Calculated properties

formula	symmetry	functional	max. atomic spin moment ms [Bohr magnetons]
SrNi2ZnF8	Cmmm, #65	r2SCAN+rVV10	1.758